First-principles data

Pb2S3SeSn2 (R-3m, no. 166), (10-10)-oriented surface, 6.0 Å film / LDA / work function: 4.6 eV
MgO (Fm-3m), Ni substituting for Mg, 1 in 27 / optPBE-vdW / substitution energy: 4.3 eV